DFT results

formula & symmetry & theory & result \\
\hline
Hg3BeS4 & R3m & DFT-PBEsol & enthalpy of formation -0.29 eV per atom \\
C5H6N2S5 & P-1, No. 2 & evGW@r²SCAN & calculated E_g (direct) 3.538 eV \\
PdAuCu2In8 & I4/mmm & PET-OMat-S (machine-learned potential) & cell volume per atom 22.7 Å³/atom \\
Sr2CoZnO2S2 & P3m1, No. 156 & DFT-HSE06 & maximum local spin moment 2.589 μ_B \\